trigonal La2O3(01-11) with an IrGe(001) overlayer was studied in r²SCAN+rVV10 with HSE06 band edges (remark: this method failed a lab check: a barrier's change between two metals on one substrate), where its electron barrier equals 2.15 eV and its hole barrier equals 3.13 eV.
Fm-3m Al(100) on Pna21 ZnSiN2(010) was studied in r²SCAN+rVV10 with HSE06 band edges (remark: this method failed a lab check: a barrier's change between two metals on one substrate), where its electron barrier equals 1.81 eV and its hole barrier equals 3.07 eV.
CuPd(110) on Sc2Si2O7(111) was studied in r²SCAN+rVV10 with HSE06 band edges, where its electron barrier equals 2.53 eV.
P4/mmm CoPt(001) on P-3m1 SnS2(0001) was studied in r²SCAN+rVV10 with HSE06 band edges (remark: this method failed a lab check: a barrier's change between two metals on one substrate), where its electron barrier equals 0.664 eV and its hole barrier equals 1.62 eV.
WSe2(0001) with a hexagonal C(0001) overlayer was studied in r²SCAN+rVV10 with HSE06 band edges (remark: this method failed a lab check: a barrier's change between two metals on one substrate), where its electron barrier equals 0.964 eV and its hole barrier equals 0.452 eV.
the CdTe(001)/Y interface was studied in r²SCAN with HSE06 band edges (remark: this method failed a lab check: a barrier's change between two contacts on one III–V crystal; this method failed a lab check: a barrier's change between two nitrides or other such compounds on Si or Ge), where its electron barrier equals -0.130 eV and its hole barrier equals 1.37 eV.
Within r²SCAN+rVV10 with HSE06 band edges, PdP2O6(210) with a Ta2Si(101) overlayer (remark: this method failed a lab check: a barrier's change between two metals on one substrate) is found to have an electron barrier of 2.93 eV and a hole barrier of 1.02 eV.
Within r²SCAN with HSE06 band edges, Y on BAs(001) (remark: this method failed a lab check: a barrier's change between two contacts on one III–V crystal; this method failed a lab check: a barrier's change between two nitrides or other such compounds on Si or Ge) is found to have an electron barrier of 1.10 eV and a hole barrier of 0.657 eV.
Within r²SCAN+rVV10 with HSE06 band edges, AgCu2PS4(110) with a HfRu(100) overlayer (remark: this method failed a lab check: a barrier's change between two metals on one substrate) is found to have an electron barrier of 1.50 eV and a hole barrier of 0.999 eV.
Rh on InGaAs2(110) was studied in r²SCAN with HSE06 band edges (remark: this method failed a lab check: a barrier's change between two contacts on one III–V crystal; this method failed a lab check: a barrier's change between two nitrides or other such compounds on Si or Ge), where its electron barrier equals 0.00177 eV and its hole barrier equals 0.517 eV.
1L PtS2/PdTe2 was studied in r²SCAN+rVV10 with HSE06 band edges (remark: this method failed a lab check: a barrier's change between two contacts, against spectra), where its electron barrier equals 0.727 eV and its hole barrier equals 1.92 eV.
Within r²SCAN+rVV10 with HSE06 band edges, NaRhO2(0001) with a Zr(0001) overlayer (remark: this method failed a lab check: a barrier's change between two metals on one substrate) is found to have an electron barrier of 2.08 eV and a hole barrier of 1.17 eV.
Within r²SCAN with HSE06 band edges, the BAs(001)/Er3Si5 interface (remark: this method failed a lab check: a barrier's change between two contacts on one III–V crystal; this method failed a lab check: a barrier's change between two nitrides or other such compounds on Si or Ge; 4f levels left out) is found to have an electron barrier of 1.25 eV and a hole barrier of 0.507 eV.
GaPO4(10-12) with a Cu(110) overlayer, fit 3 was studied in r²SCAN+rVV10 with HSE06 band edges (remark: this method failed a lab check: a barrier's change between two metals on one substrate), where its electron barrier equals 3.13 eV and its hole barrier equals 3.58 eV.
Within r²SCAN+rVV10 with HSE06 band edges, LaRhO3(001) with a Pt(110) overlayer, fit 3 (remark: this method failed a lab check: a barrier's change between two metals on one substrate) is found to have an electron barrier of 1.17 eV and a hole barrier of 0.972 eV.
CuFeO2(01-12) with a RuAl(100) overlayer was studied in r²SCAN+rVV10 with HSE06 band edges (remark: this method failed a lab check: a barrier's change between two metals on one substrate), where its electron barrier equals 0.783 eV and its hole barrier equals 0.933 eV.